Simulation summary

Formula, Symmetry, System, Theory, Remark, Calculated VBM–CBM gap [eV]
nordenskiöldine (B2CaO6Sn), -, -, HSE, -, 5.91
HoSbTe3, R3m, -, HSE, 4f levels left out, 1.15
Ag2GeS2Te, Cmc21, -, r²SCAN+rVV10, -, 0.82
Ba2N2Zn, I4/mmm, -, HSE, -, 1.34
CuGa3N20O56, C2, -, HSE, -, 2.11
F40NbSb7, P-1, start: r²SCAN, GW (G0W0@r²SCAN), -, 8.44
Ta2NiSe5, Cmcm, -, r²SCAN+rVV10, -, 0.00
La3Pt2, R-3, -, r²SCAN, -, 0.00
O9Sr3Te2, P63/mmc, -, HSE, -, 4.34
AlInMnSe4, I-4, -, HSE, -, 2.55
BC4CuN4, P-43m, -, r²SCAN, -, 3.46
AgTe2Y, P-421m, -, G0W0 with spin-orbit coupling, -, 1.65